[rev-vdW-DF2] Al in place of one Ru atom in the top plane of the stepped Ru(10-15) surface: vertical position of Al above the clean surface's outermost atoms = 0.08 angstrom, off-site displacement of Al = 0.08 angstrom, Al–Ru nearest-neighbour distance = 2.63 angstrom, q_Bader(Al) = 1.19 e, maximum displacement of the host atoms = 0.07 angstrom
[RPBE] fcc Cu, Si(Cu) (remark: the same calculation in PBEsol missed its lab check): Ω_rel = 0.3 Å^3, formation energy sensitivity to equibiaxial tensile strain in the (111) plane, ∂E_form/∂ε = -3 meV/%, dE_f/dε (uniaxial stress ∥ [100], tensile ε > 0) = 0 meV/%